Calculated properties

SevenNet-l3i5 (machine-learned potential) predicts that Cs3K2NaAs2 (cesium potassium sodium arsenide) (C2/m) (remark: doubtful: the cell and its end members may not have kept one structure) has a ΔE_mix vs. R-3m Cs3Na3As2 and R-3m Cs3K3As2 of -2.965 meV atom⁻¹.